DFT results

r²SCAN predicts that titanium molybdenum silicide (TiMo2Si) (space group P42/mmc) has a compression modulus of 222 GPa.

r2SCAN+U+rVV10 predicts that Ba4CaScRuMoO12 (space group Pmmn) has a compression modulus of 143 GPa.

r²SCAN predicts that LiZn3Ti2V2N8 (space group P-4) has a compression modulus of 153 GPa.

GGA-PBEsol predicts that BaSn2 (space group P-3m1) has a compression modulus of 37 GPa.